DFT results

- monoclinic ZrO2, Y–La complex (Y_Zr–La_Zr), charge -1, spin 1/2, about C1 symmetry, nucleus: Zr with 7 O at 2.04 to 2.34 Å, 4.02 Å from the atom with the most spin: DD-PBE0 on HSE06 geometries (remark: this charge is never the stable one; the isotropic part is numerically unsure by about 3 MHz; the isotropic part lacks core polarization) isotropic component of the ⁹¹Zr hyperfine tensor -8.12 MHz